DFT results

Crystal, Symmetry, System, Method, Remark, Result
CdHg6SeTe6, #44, "indium substituting for mercury (site 1 of 3), 1 in 12", hybrid DFT (HSE06), -, calculated gap between filled and empty levels 0.000 eV
Be2BO3F, R-3c, "N substituting for O, 1 in 18", DSH, -, calculated gap between filled and empty levels 7.442 eV; net spin moment of the cell 1 μB; largest spin moment on one atom 0.507 μB
akimotoite (magnesium metasilicate), #148, "gold substituting for silicon, 1 in 8", LC-ωPBE, -, calculated gap between filled and empty levels 7.755 eV; net spin moment of the cell 1 μB; largest spin moment on one atom 0.441 μB
HfPt2S2Se4, P3m1, -, DFT-LDA, -, calculated gap between filled and empty levels 0.157 eV
Mo2N3, #8, "neutral molybdenum vacancy (site 1 of 3), 30-atom cell", r²SCAN+D3(BJ)-ATM, -, calculated gap between filled and empty levels 0.000 eV
Hf2TiS4Se2, P-3m1, "Br substituting for Se, 1 in 8", rev-vdW-DF2, -, calculated gap between filled and empty levels 0.000 eV
Hf2Se8SnZr, #156, "bromine substituting for selenium (site 3 of 8), 1 in 24", rMS-RPBEl, "doubtful: the moment doesn't fit the electron count, so bands are partly filled on this k-mesh", calculated gap between filled and empty levels 0.000 eV
AlLa3NiS7, #173, "gold substituting for nickel, 1 in 4", DFT (PBEsol), not the ground state, calculated gap between filled and empty levels 0.000 eV